First-principles data

Task: estimate the HSE06 (relaxed in HSE06) result for one H atom captured in an O vacancy in a-InGaZnO_x (In:Ga:Zn = 4:1:1) (remark: a learned potential made the glass; not checked against measurements).
Answer: standard deviation over sites of the reaction energy per H for filling the vacancy from H<sub>2</sub> gas, charge state 0 empty and +1 filled, Fermi level at the CBM 0.19 eV

Task: estimate the HSE06 (relaxed in HSE06) result for one H atom captured in an O vacancy in a-InGaSnO_x (In:Ga:Sn = 4:1:1) (remark: a learned potential made the glass; not checked against measurements).
Answer: standard deviation over sites of the reaction energy per H for filling the vacancy from H<sub>2</sub> gas, charge state 0 empty and +1 filled, Fermi level at the CBM 0.37 eV and standard deviation over sites of the reaction energy per H for filling the vacancy from H<sub>2</sub> gas, charge state +2 empty and +1 filled, Fermi level at the CBM 0.43 eV

Task: estimate the r2SCAN meta-GGA result for an O vacancy holding one H in amorphous Sn-Zn oxide (Sn:Zn = 1:2) (remark: a learned potential made the glass; not checked against measurements).
Answer: standard deviation over sites of the reaction energy per H for filling the vacancy from H<sub>2</sub> gas, charge state 0 empty and +1 filled, Fermi level at the CBM 0.28 eV and standard deviation over sites of the reaction energy per H for filling the vacancy from H<sub>2</sub> gas, charge state +2 empty and +1 filled, Fermi level at the CBM 0.41 eV

Task: estimate the HSE06 (relaxed in HSE06) result for an O vacancy holding one H in amorphous In-Sn oxide (In:Sn = 5:1) (remark: a learned potential made the glass; not checked against measurements).
Answer: standard deviation over sites of the reaction energy per H for filling the vacancy from H<sub>2</sub> gas, charge state 0 empty and +1 filled, Fermi level at the CBM 0.87 eV